Calculated properties

DFT (r2SCAN) run on Mg2CdCaSe4 in Cm finished: electron effective mass m* = 0.22 m_0
PBEsol+D3(BJ) run on Sn2CSiO8 in C2, biaxial ε_∥ = +1%, (100) plane finished: electron effective mass m* = 0.64 m_0
DFT-PBEsol run on ScTaO4 in P2_1, at the lattice parameters of YTaO4 finished: electron effective mass m* = 2.29 m_0
DFT-PBE run on ZnIn2GeO6 in R-3 finished: electron effective mass m* = 0.17 m_0
GLLB-SC run on ScAlSi2O7 in C2, +1.5% biaxial strain in the (100) plane finished: electron effective mass m* = 0.68 m_0
DFT-PBEsol run on CaLa2TiO6 in P2_1/c, uniaxial strain ∥ [010]: -1.5% (remark: doubtful: the differences between the cells may be largely numerical noise or rounding) finished: electron effective mass m* = 1.64 m_0
PBE+D3(BJ) run on zinc-blende AlAs in F-43m, +2.4% uniaxial strain along [001], other dimensions held finished: electron effective mass m* = 0.45 m_0; vs observed: unstrained AlAs (F-43m): electron mass = 0.71 m_e (density-of-states, X minimum)
r2SCAN+rVV10 run on Cr2OSI2 in Pmm2 (remark: doubtful) finished: electron effective mass m* = 1.45 m_0
PW91 run on BiSb3Se6, two-dimensional crystal finished: electron effective mass m* = 0.12 m_0
DFT (r2SCAN) run on double perovskite Cs2NaBiF6, at the lattice parameters of Cs2NaYF6 finished: electron effective mass m* = 1.57 m_0
GFN1-xTB (tight binding) run on willemite-II Si3N4, biaxial ε_∥ = +2.4%, (111) plane finished: electron effective mass m* = 0.81 m_0; vs observed: Si3N4 (amorphous): electron mass = 0.5 m_e (film, approximate value)
DFT-PBE run on CsPbBrCl2 in P4/mmm, +2.25% uniaxial deformation along [001], cell otherwise fixed finished: electron effective mass m* = 0.24 m_0
rev-vdW-DF2 run on ZrS2 in Pca21, +1.5% uniaxial strain along [100], other dimensions held finished: electron effective mass m* = 0.78 m_0
PBE+D3(BJ) run on ordered MoSe1.5Te0.5 in P-3m1 (remark: doubtful: the gap is so narrow that the bands may be inverted) finished: electron effective mass m* = 0.60 m_0
DFT (r2SCAN) run on ordered W0.5Mo0.5STe, two-dimensional crystal, biaxial in-plane strain ε = +4.8% finished: electron effective mass m* = 0.36 m_0
DFT-PBEsol run on NbN in I41md (remark: doubtful: the gap is so narrow that the bands may be inverted) finished: electron effective mass m* = 0.47 m_0